DFT results

Calculations on Hf₂Au (space group No. 139) (r2SCAN lattice parameters and atomic positions) with LAK yield a ρ₀λ product along a (constant mean free path approximation) of 19.1 ×10⁻¹⁶ Ω m², a product of bulk resistivity and electron mean free path for current along c, with constant mean free path of 35.8 ×10⁻¹⁶ Ω m² and a ρλ product (constant mean free path, from the direction-averaged conductivity) of 22.6 ×10⁻¹⁶ Ω m². With LAK, we obtain for BiReO4 (space group Cmcm) (r2SCAN structure, axes a < c < b) a ρ₀λ product along a (constant mean free path approximation) of 13.7 ×10⁻¹⁶ Ω m², a product of bulk resistivity and electron mean free path for current along b, with constant mean free path of 813 ×10⁻¹⁶ Ω m², a product of bulk resistivity and electron mean free path for current along c, with constant mean free path of 19.0 ×10⁻¹⁶ Ω m² and a ρλ product (constant mean free path, from the direction-averaged conductivity) of 23.7 ×10⁻¹⁶ Ω m².